At the DFT-HSE06 level, hexagonal Al5 Ba1 in P6/mmm, No. 191 (remark: without LO-TO splitting) shows a highest zone-center phonon frequency of 303 cm-1. At the DFT-r2SCAN level, tetragonal F4 Hg1 Sr1 in P4/mmm, No. 123 (remark: doubtful) shows a hole mass (harmonic mean over directions) of 2.276 m_e.